DFT results

Nb2O5 (C2) / DFT-r2SCAN / position of the strongest infrared absorption band 409 cm⁻¹ / intensity of the strongest IR band 2908 km/mol / sum of infrared (IR) band intensities 9555 km/mol / max. polar LO freq. 834 cm⁻¹
Be2K2O11Si3Zn2 (Imma) / DFT-r2SCAN / position of the strongest infrared absorption band 898 cm⁻¹ / intensity of the strongest IR band 1300 km/mol / sum of infrared (IR) band intensities 13219 km/mol / max. polar LO freq. 1145 cm⁻¹
Bi2Ti2O7 (C2/m) / DFT-r2SCAN / position of the strongest infrared absorption band 630 cm⁻¹ / intensity of the strongest IR band 4177 km/mol / sum of infrared (IR) band intensities 15324 km/mol / max. polar LO freq. 871 cm⁻¹
KAl2(PO4)2(OH)·4H2O (Pba2) / r2SCAN+rVV10 and r2SCAN / position of the strongest infrared absorption band 3298 cm⁻¹ / intensity of the strongest IR band 2665 km/mol / sum of infrared (IR) band intensities 25023 km/mol / max. polar LO freq. 3802 cm⁻¹
Ag2Ba2F2SSe (P4mm) / DFT-r2SCAN / position of the strongest infrared absorption band 203 cm⁻¹ / intensity of the strongest IR band 510 km/mol / sum of infrared (IR) band intensities 2088 km/mol / max. polar LO freq. 345 cm⁻¹
Cl7Mo2O2Tl (Pmmn) / r2SCAN+U+rVV10 and HSE06 / position of the strongest infrared absorption band 1034 cm⁻¹ / intensity of the strongest IR band 651 km/mol / sum of infrared (IR) band intensities 2234 km/mol / max. polar LO freq. 1050 cm⁻¹
Cl2I2Ta (Immm) / r2SCAN+rVV10 and r2SCAN / position of the strongest infrared absorption band 343 cm⁻¹ / intensity of the strongest IR band 374 km/mol / sum of infrared (IR) band intensities 577 km/mol / max. polar LO freq. 382 cm⁻¹
AgS3Sb (R-3) / r2SCAN+rVV10 and r2SCAN / position of the strongest infrared absorption band 251 cm⁻¹ / intensity of the strongest IR band 733 km/mol / sum of infrared (IR) band intensities 1405 km/mol / max. polar LO freq. 336 cm⁻¹
tetradymite (Bi2STe2) / r2SCAN+rVV10 and r2SCAN / position of the strongest infrared absorption band 80 cm⁻¹ / intensity of the strongest IR band 2194 km/mol / sum of infrared (IR) band intensities 3774 km/mol / max. polar LO freq. 228 cm⁻¹
potassium iodate (KIO3) (R3) / DFT-r2SCAN / position of the strongest infrared absorption band 720 cm⁻¹ / intensity of the strongest IR band 1369 km/mol / sum of infrared (IR) band intensities 2324 km/mol / max. polar LO freq. 815 cm⁻¹
CuK5Sb2 (R-3m) / r2SCAN+rVV10 and r2SCAN / position of the strongest infrared absorption band 96 cm⁻¹ / intensity of the strongest IR band 181 km/mol / sum of infrared (IR) band intensities 742 km/mol / max. polar LO freq. 255 cm⁻¹
Hf2TiPd4Sb4 (I-42m) / DFT-r2SCAN / position of the strongest infrared absorption band 231 cm⁻¹ / intensity of the strongest IR band 512 km/mol / sum of infrared (IR) band intensities 1698 km/mol / max. polar LO freq. 239 cm⁻¹